r²SCAN predicts that TiMnSn2O8 (Immm) has a conduction-band effective mass of 0.43 mₑ. r²SCAN predicts that Fr₂Li₃IBr₄ (Cm, no. 8) has a conduction-band effective mass of 0.35 mₑ. LDA predicts that ordered Ca₄NPTe₀.₅Se₀.₅ (Amm2, no. 38) has a conduction-band effective mass of 0.30 mₑ. LDA predicts that LiYPtPb (F4̄3m, no. 216) has a conduction-band effective mass of 0.35 mₑ. LDA predicts that BaPb₂O₃ (Immm, no. 71) has a conduction-band effective mass of 0.26 mₑ. PBEsol gives Na2BeGeSe3S (P1) (remark: doubtful) a conduction-band effective mass of 1.76 mₑ. r²SCAN gives Sc₂YAl₂N₅ (R3m, no. 160) a conduction-band effective mass of 0.33 mₑ. r²SCAN predicts that Al4PAs3 (P-4m2) has a conduction-band effective mass of 0.31 mₑ. r²SCAN gives Sr₂MnMgO₂Se₂ (Cm, no. 8) (remark: doubtful) a conduction-band effective mass of 1.17 mₑ. PBEsol predicts that Li₂PbI₄ (C2/m, no. 12) has a conduction-band effective mass of 0.35 mₑ. PBEsol predicts that Cs₃AuCl₂ (I4/mmm, no. 139) has a conduction-band effective mass of 0.43 mₑ. r²SCAN gives SrAg2SiS3Se (P1) a conduction-band effective mass of 0.27 mₑ. PBEsol predicts that ordered Zn₀.₂₅Cd₀.₇₅S₀.₂₅Se₀.₂₅Te₀.₅ (Cm, no. 8) has a conduction-band effective mass of 0.06 mₑ. PBEsol gives CdZn5SSe5 (Pm) a conduction-band effective mass of 0.10 mₑ. PBEsol predicts that Rb₂AgZrOF₅ (I4mm, no. 107) has a conduction-band effective mass of 0.56 mₑ. LDA predicts that CsRbSrTe2O8 (R3m) has a conduction-band effective mass of 0.45 mₑ.